Formula	Space group	System	Theory	Remark	Result
amorphous ZrO2 on amorphous Al2O3	-	O atom (bonded to 3 Zr at 2.03 to 2.19 Å; 2.3 Å from the defect's centre; 1.5 Å into the amorphous ZrO2 from the interface) at an O vacancy (charge 0; 0.1 Å into the amorphous Al2O3 from the interface) in a stack	HSE06 ΔSCF	atoms' shifts narrowly missed their lab check; one small model of the interface	O 1s chemical shift relative to the same atom in the absence of the defect 0.15 eV
Al2O3/Ge(001) interface	-	O atom (bonded to 1 Al at 1.90 Å and 2 Ge at 1.90 to 1.91 Å; 4.2 Å from the defect's centre; 0.6 Å into the amorphous Al2O3 from the interface) at a Ge dangling bond (backed by three Ge) with N in place of the Ge (charge 0; 1.2 Å into the Ge from the interface) in a stack	r²SCAN ΔSCF on HSE06 geometries	atoms' shifts narrowly missed their lab check; one small model of the interface	O 1s chemical shift relative to the same atom in the absence of the defect -0.03 eV
a-In–Ga–Zn–O with cation ratio In:Ga:Zn = 2:3:1	-	O atom (neighbours Ga at 1.86 Å (which has 4 O), In at 2.13 Å (5 O), In at 2.14 Å (6 O); 3.25 Å from the defect) at an O vacancy (charge +2; the missing O was bonded to 2 In and 1 Ga; nearest metals In at 2.1 Å, In at 2.4 Å, Ga at 2.8 Å, Ga at 3.1 Å and Zn at 3.3 Å)	HSE06 ΔSCF on r²SCAN geometries	not checked against measurements; a learned potential made the glass; includes a lasting rearrangement of the glass; without the cell's charged background, about 0.2 eV higher per unit of positive charge	ΔE_B(O 1s) with respect to the pristine-film O average -0.45 eV
a-In–Ga–Zn–O with cation ratio In:Ga:Zn = 3:2:1	-	O atom (neighbours Ga at 1.81 Å (which has 4 O), Zn at 1.94 Å (3 O), In at 2.09 Å (5 O); 2.86 Å from the defect) at an O vacancy (charge 0; the missing O was bonded to 1 Ga and 3 Zn; nearest metals Zn at 1.6 Å, Ga at 1.7 Å, Zn at 2.3 Å, Zn at 2.5 Å and In at 3.2 Å)	LAK ΔSCF on r²SCAN geometries	not checked against measurements; a learned potential made the glass	ΔE_B(O 1s) with respect to the pristine-film O average 0.12 eV
GeO2/Ge(001) system with nitrogen incorporation	-	O atom (bonded to 1 P at 1.60 Å and 1 Ge at 1.75 Å with an angle of 141°; bonded to the added P; 3.5 Å into the amorphous GeO2 from the interface) at a Ge dangling bond (backed by three O) with P in place of the Ge (charge 0; 5.1 Å into the amorphous GeO2 from the interface) in a stack	r²SCAN ΔSCF on HSE06 geometries	atoms' shifts narrowly missed their lab check; one small model of the interface	O 1s BE shift (reference: mean peak position inside the amorphous GeO2, defect absent) 0.01 eV
clean (-111)-oriented monoclinic HfO2 surface	-	O atom (bonded to H and C, and to Hf of the surface; donating an H bond to O) of intact adsorbed CF3COOH, coverage 0.76 per nm²	PBEsol ΔSCF on r²SCAN+rVV10 geometries	not checked against measurements; at best metastable, as a reacted form is lower; a bond of the surface opens	change in oxygen 1s binding energy from that of oxygen bonded to hydrogen and carbon in CF3COOH vapor -3.23 eV
HfO2/SiO2 on Si0.75Ge0.25(001) strained to Si	-	O atom (bonded to 2 Si at 1.61 to 1.65 Å with an angle of 138°; 4.7 Å from the defect's centre; 1.0 Å into the amorphous SiO2 from the Si0.75Ge0.25/SiO2 interface at the channel's upper face) at an O vacancy with added 2 F (charge 0; 0.2 Å into the Si0.75Ge0.25 from the Si0.75Ge0.25/SiO2 interface at the channel's upper face) in a stack	PBEsol ΔSCF on HSE06 geometries	atoms' shifts narrowly missed their lab check; one small model of the interface; the alloy is an ordered stand-in	O 1s chemical shift relative to the same atom in the absence of the defect -0.22 eV; ΔE_B^initial(O 1s) vs. the same atom without the defect -0.32 eV; final-state (screening) contribution to the O 1s binding energy shift relative to the same atom in the defect-free structure 0.10 eV
clean InP(110) surface	-	O atom (bonded to O, and to P of the surface) of intact adsorbed O2, coverage 0.68 per nm²	PBEsol ΔSCF on r²SCAN+rVV10 geometries	not checked against measurements; a bond of the surface opens; less sure, as electrons probably drifted into a level that the hole pulls down	O 1s XPS peak shift in binding energy, referenced to O with 2 bonded H neighbours in H2O vapour -2.90 eV
a-Ga-Zn-O (cation ratio Ga:Zn = 2:1)	-	O atom (neighbours Ga at 1.82 Å (which has 4 O), Ga at 1.84 Å (4 O), Zn at 2.05 Å (4 O)), defect-free, quenched sample 4	LAK ΔSCF on r²SCAN geometries	not checked against measurements; a learned potential made the glass	ΔE_B(O 1s) with respect to the pristine-film O average -0.06 eV
alpha-quartz SiO2	P3221	N on O's site next to Zr on Si's site, charge +1, atom: O with 1 N at 1.47 Å, 1 Si at 1.67 Å and 1 Zr at 2.66 Å, 1.4 Å from the defect	r²SCAN ΔSCF	such values missed their lab check	O 1s BE shift vs. pristine crystal 1.12 eV; initial-state contribution to the O 1s core-level shift relative to the perfect crystal 1.84 eV; screening contribution to the O 1s binding-energy shift with respect to the pristine crystal -0.72 eV
a-In-Zn-O (cation ratio In:Zn = 1:5)	-	O atom (of those within 4 Å) whose 1s level changes most at an O vacancy (charge +2)	r²SCAN ΔSCF	not checked against measurements; a learned potential made the glass; without the cell's charged background, about 0.2 eV higher per unit of positive charge; some sites aren't minima in HSE06; some sites include a lasting rearrangement of the glass	mean O 1s binding energy of 25 sites minus that of all O atoms in the defect-free film 0.33 eV; shift in O 1s core-electron binding energy (ΔCEBE) from the O average of the film without defects, minimum of 25 sites -0.67 eV; O 1s chemical shift with respect to the average O 1s binding energy in the defect-free film, highest of 25 sites 0.87 eV; O 1s core-level binding energy shift relative to the O average in the defect-free film, averaged over the 3 sites bonded to 2 In and 2 Zn 0.13 eV; O 1s core-level binding energy shift relative to the O average in the defect-free film, averaged over the 11 sites bonded to 1 In and 3 Zn 0.34 eV; average O 1s binding energy shift of the 9 O atoms coordinated by 4 Zn, with respect to the O average in the defect-free film 0.36 eV
a-Ga2O3	-	O atom (neighbours Ga at 1.83 Å (which has 4 O), Ga at 1.93 Å (5 O), Ga at 1.97 Å (4 O); 3.03 Å from the defect) at an O vacancy (charge 0; the missing O was bonded to 3 Ga; nearest metals Ga at 1.4 Å, Ga at 1.7 Å, Ga at 2.3 Å, Ga at 3.3 Å and Ga at 3.4 Å)	HSE06 ΔSCF on r²SCAN geometries	not checked against measurements; a learned potential made the glass; includes a lasting rearrangement of the glass	ΔE_B(O 1s) with respect to the pristine-film O average -0.56 eV
amorphous HfO2 film on amorphous InGa3Zn2O8	-	O atom (bonded to 1 Ga at 1.96 Å, 1 Hf at 2.02 Å and 2 Zn at 2.11 to 2.14 Å; 5.0 Å from the defect's centre; 0.3 Å into the amorphous InGa3Zn2O8 from the interface) at an O vacancy (charge +2; 1.1 Å into the amorphous HfO2 from the interface) in a stack	PBEsol ΔSCF on HSE06 geometries	atoms' shifts narrowly missed their lab check; one small model of the interface; includes a wider rearrangement of the stack	O 1s BE shift (reference: mean peak position inside the amorphous InGa3Zn2O8, defect absent) 0.57 eV; initial-state component of the O 1s binding-energy shift, referenced to the average peak position inside the pristine a-InGa3Zn2O8 0.67 eV; final-state shift ΔE_FS(O 1s) vs. the mean line inside a-InGa3Zn2O8 without the defect -0.10 eV
a-In2O3	-	O atom (neighbours In at 2.15 Å (which has 6 O), In at 2.20 Å (5 O), In at 2.25 Å (6 O), In at 2.28 Å (6 O)), defect-free, quenched sample 6	LAK ΔSCF on r²SCAN geometries	not checked against measurements; a learned potential made the glass	ΔE_B(O 1s) with respect to the pristine-film O average 0.12 eV
amorphous InGaZnO4 (cooled at 270 K/ps)	-	O atom (neighbours Zn at 1.91 Å (which has 4 O), In at 2.11 Å (5 O), In at 2.15 Å (3 O); 3.48 Å from the defect) at an O vacancy with one H 4.0 Å away (charge -1; as H on metal; the missing O was bonded to 2 In and 1 Ga; the metals nearest to the vacant site are Zn at 1.7 Å, In at 2.0 Å, In at 2.5 Å, Zn at 3.0 Å and Ga at 3.5 Å)	HSE06 ΔSCF on r²SCAN geometries	not checked against measurements; a learned potential made the glass; it may ionize in a larger cell; metals trap two of the electrons, and in HSE06 such forms are almost never as stable as charge +1; without the cell's charged background, about 0.2 eV higher per unit of positive charge	ΔE_B(O 1s) with respect to the pristine-film O average -1.56 eV
bare NiAl(110)	-	O atom (bonded to H and C, and to Al of the surface) of intact adsorbed phenol, coverage 1.08 per nm²	r²SCAN ΔSCF on r²SCAN+rVV10 geometries	not checked against measurements	core-level O 1s binding-energy shift (relative to O bonded to H and C in gaseous phenol, after adding the adsorbate-free surface's work function) -0.66 eV; initial-state part of the O 1s shift (relative to O bonded to H and C in gaseous phenol, after adding the adsorbate-free surface's work function) 2.00 eV; final-state (screening) part of the O 1s shift (relative to O bonded to H and C in gaseous phenol, after adding the adsorbate-free surface's work function) -2.66 eV